Simulation summary

formula	space group	method	net magnetic moment [μB per atom]
monoclinic Gd4O4SeS	C2/m, no. 12	RS-DDH	2.80